DFT results

Q: What does binary-encounter-Bethe (BEB) theory on Hartree-Fock orbitals with an ωB97M-V threshold give for gaseous CH2Ph (name: benzyl radical) (remark: not checked against measurements)?
A: The rate coefficient for ionization by electron impact (Maxwell–Boltzmann distribution, k_BT_e = 2 eV) is 6.4e-16 m³/s, the rate coefficient for ionization by electron impact (Maxwell–Boltzmann distribution, k_BT_e = 3 eV) is 3.9e-15 m³/s, the rate coefficient for ionization by electron impact (Maxwell–Boltzmann distribution, k_BT_e = 5 eV) is 2.1e-14 m³/s and the rate coefficient for ionization by electron impact (Maxwell–Boltzmann distribution, k_BT_e = 10 eV) is 1e-13 m³/s.

Task: estimate the PBE0-D3(BJ) on r²SCAN+rVV10 geometries result for the reaction Si-N + HCl → Si-Cl + H-N of one molecule with one Si-N bond in amorphous Si3N4 (at one 1.65 Å bond picked for a low transition state, with the attacked Si bonded to 4 N, and the leaving N to 3 Si at angles of 118° and 132° to the bond) (remark: a learned potential made the glass).
Answer: computed zone-centre energy gap of the cell prior to the molecule's arrival 4.89 eV

Task: estimate the scalar-relativistic r²SCAN result for a pair of neutral Cr and Hg atoms in vacuum (lowest electronic state found, spin-unrestricted).
Answer: ⟨S²⟩ value at R = 0.3 Å 0.00, ⟨S²⟩ value at R = 0.35 Å 0.00, ⟨S²⟩ value at R = 0.4 Å 0.00, ⟨S²⟩ value at R = 0.45 Å 0.00, ⟨S²⟩ value at R = 0.5 Å 0.00 and ⟨S²⟩ value at R = 0.6 Å 2.09

Q: What does r²SCAN-D4//ωB97X-D3(BJ) give for the gas-phase dissociative ionization e⁻ + Si(OEt)2 → Si(OEt) + OEt⁺ (rearranged) + 2 e⁻ (remark: not checked against measurements)?
A: The thermodynamic threshold energy at 0 K is 10.93 eV.

Q: What does CCSD(T)//PBE0-D3(BJ) give for the gas-phase reaction InCp + HF → InF + CpH (remark: not checked against measurements)?
A: The reaction enthalpy at 298 K is 18.1 kJ mol⁻¹.

Q: What does rev-vdW-DF2//r²SCAN+rVV10 give for OH on hydroxylated α-cristobalite SiO2(101) with 4.9 Q3 silanols per nm² (coverage 0.61 per nm², intact) (remark: the same calculation in r2SCAN+rVV10 missed its lab check)?
A: The E_ad (negative values indicate attraction to the surface) is -0.58 eV.

Task: estimate the PBEsol ΔSCF on r²SCAN+rVV10 geometries result for a surface Zr atom (bonded to 6 O, and to S of the adsorbate; 1.2 Å below the adsorbate-free surface's top heavy atom) beside reacted MeSH (split into CH3S (on Zr) and H (on O)) on hydroxylated monoclinic ZrO2(-111) surface (4.5 bridging OH/nm²) (coverage 0.75 per nm²) (remark: its lab check passed, but had no case like this; its calibration, in a metal, may not carry over; other products may be lower; less sure for a transition metal in a compound).
Answer: Zr 3d5/2 binding energy (referenced to the vacuum level of the adsorbate-free surface, calibrated to one measured line) 185.72 eV

Task: estimate the a collision-limit estimate on PBE0-D3(BJ) result for the gas-phase reaction Li(OEt) → Li + OEt (remark: not checked against measurements).
Answer: upper-limit estimate of log10(k_∞ / s⁻¹) at T = 200 °C -21.4, upper-limit estimate of log10(k_∞ / s⁻¹) at T = 300 °C -14.7 and upper-limit estimate of log10(k_∞ / s⁻¹) at T = 400 °C -10.0

Q: What does LAK on r²SCAN geometries give for an O atom (bonded to 2 Ga and 1 Zn at 1.82 to 2.00 Å) in amorphous Ga-Zn-O with Ga:Zn = 2:1 (defect-free, quenched sample 1) (remark: such values missed their lab check; a learned potential made the glass)?
A: The electric quadrupole coupling constant C_Q of the O-17 nucleus is 4.57 MHz.

Q: What does HSE06-D3(BJ)//r²SCAN+rVV10 give for the reaction Ru(PhEt)(Et-chd) → Ru(PhEt)* + Et-chd (Ru(PhEt)(Et-chd) = (1-ethyl-1,4-cyclohexadiene)(ethylbenzene)ruthenium) on amorphous HfO2 with 6.7 OH per nm² (1.19 nm² cell) (remark: not checked against measurements; one patch of a glass that a learned potential made)?
A: The final-state energy with products adsorbed, relative to reactants at infinite separation is 0.07 eV, the net reaction energy with reactants and products at infinite separation is 1.05 eV and the byproduct desorption energy, E_des is 0.98 eV.

Task: estimate the r²SCAN+rVV10 result for C2H6 adsorbed on the bare (111) facet of Cu (coverage 1.14 per nm², intact).
Answer: net Bader charge of the adsorbate -0.03 e and change in surface work function due to the adsorbate -0.31 eV

Q: What does RPBE give for interstitial O at the coincidence interface of B20 CoSi(001) with Ta-terminated WC-type TaN(0001) (one solute atom per 1.54 nm², matched at 8:21 surface cells, rotated by 0°, TaN strained by -0.5% and -1.5%) (remark: not checked against measurements; an idealized interface, with no sites tried inside the TaN; the interface was relaxed in a higher electronic state)?
A: The minimum segregation energy over all sites, referenced to an interstitial site in bulk CoSi (negative = attractive) is -3.50 eV.